crystal, space group, case, theory, remark, result
Ta2N, P-3m1, "free-standing 1.47 nm thick (0001) film, 9 atomic layers, both faces Ta-terminated and cut 1.26 Å above the next N layer", PBEsol on rescaled r²SCAN geometries, not checked against measurements, excess energy with respect to bulk at 0 K 0.360 eV/atom; effective surface energy γ_eff at 0 K (excess energy per nominal area) 3.20 J/m²
a-InGaZnO4 at a low density of 5.24 g/cm³, -, "O atom (bonded to 2 In and 1 Ga; to 3 In and 1 Ga without the defect; 3.14 Å from the defect) at an O vacancy with one H 3.1 Å away (charge -1; as H on metal; the missing O was bonded to 1 In, 2 Ga and 1 Zn; the metals nearest to the vacant site are Zn at 1.6 Å, In at 2.0 Å, Ga at 2.3 Å, In at 3.2 Å and Ga at 3.4 Å)", r2SCAN, "such values missed their lab check; a learned potential made the glass; it may ionize in a larger cell; metals trap two of the electrons, and in HSE06 such forms are almost never as stable as charge +1", ¹⁷O quadrupolar coupling constant C_Q 4.43 MHz; electric-field-gradient (EFG) asymmetry η 0.46
Cl-covered Si(111), -, "reaction PH3(g) + Cl* → PH2* + HCl(g) (exchange with a surface group; the two bonds swap partners) at a surface Si atom, 1.15 nm² cell", HSE06-D3(BJ)//r²SCAN+rVV10, "its k-points omit Γ, so the gap may be too wide", "calculated initial band gap E_g of the thin slab with its surface states 1.61 eV; pre-reaction HOMO level of the slab relative to E_vac -6.34 eV; slab LUMO energy relative to vacuum before the reaction step -4.73 eV; calculated HOMO–LUMO gap of the thin slab after reaction (including surface states, any gaseous by-product removed) 1.62 eV; ε_HOMO of the product slab relative to the vacuum level after removal of any volatile product -6.17 eV; E_LUMO − E_vac of the slab after reaction, with any gaseous byproduct removed -4.55 eV"
the reaction H2O* + O* → 2 OH* on Si-terminated TaSi2(10-12) precovered with 11.8 O per nm², -, 1.53 nm² cell, harmonic transition-state theory on r²SCAN+rVV10//rev-vdW-DF2, "the same calculation in rev-vdW-DF2 missed its lab check on clean surfaces' barriers; the surface itself rearranges; the layer rearranges into a lower form than its reference; the layer has a lower arrangement that the search missed; the barrier may be too low, as DFT didn't follow the whole path", "log10(k_f/s⁻¹) at 200 °C, per site at unit coverages 7.1; log10(k_f/s⁻¹) at 300 °C, per site at unit coverages 8.0; log10(k_f/s⁻¹) at 400 °C, per site at unit coverages 8.7; log10 of the reverse rate coefficient in s⁻¹ per surface site at 300 °C, for unit coverages of the reacting species -6.6"
clean W(110), -, "ordered monolayer of the carboxylic acid C12H24O3 (R-COOH → RCOO* + ½ H2, R = 11-hydroxyundecyl)", BEEF-vdW on rev-vdW-DF2 geometries, "this kind of calculation missed its lab check; at one density or more, a carboxylate has bent over, and binds through its carbon too", "grafting density giving the lowest per-molecule energy (of 3.54, 4.04 and 4.72) 4.04 molecules/nm²"
amorphous In-Ga-O with In:Ga = 1:5, -, "O atom (bonded to 1 In and 2 Ga; 3.89 Å from the defect) at interstitial H (charge +1; as a hydroxyl; nearest metals Ga at 2.4 Å, Ga at 2.6 Å, Ga at 2.7 Å, In at 2.8 Å and In at 2.9 Å)", LAK on r²SCAN geometries, such values missed their lab check; a learned potential made the glass, ¹⁷O quadrupolar coupling constant C_Q 5.60 MHz
amorphous In-Ga-Zn oxide (In:Ga:Zn = 2:1:1), -, metal with a share of the trapped electrons at an O vacancy holding one H (charge -1; with two electrons trapped on metals), r²SCAN ΔSCF, "not checked against measurements; a learned potential made the glass; without the cell's charged background, about 0.2 eV higher per unit of positive charge; most sites may ionize in a larger cell; some sites aren't minima in HSE06; some sites include a lasting rearrangement of the glass; most sites are probably less stable than at charge +1", mean Zn 2p core-level binding-energy shift over 5 Zn sites (relative to the Zn mean in the defect-free film) 0.20 eV; lowest Zn 2p binding energy shift among 5 Zn sites with respect to the Zn average in the defect-free film -0.23 eV; Zn 2p core-level binding energy shift relative to the Zn average in the defect-free film (maximum over 5 sites where the atom is Zn) 0.41 eV
reaction Al(CH3)3* → Al(CH3)2* + CH3* on the Al/Rh termination of RhAl(110) precovered by CH3 at 7.9 per nm², -, 1.01 nm² cell, RPBE//rev-vdW-DF2, "the barrier may be too high, as the path starts above the reactants' lowest state", "reverse barrier referenced to the products adsorbed separately 0.27 eV; E_a,app (from the gas-phase reactant) 3.18 eV"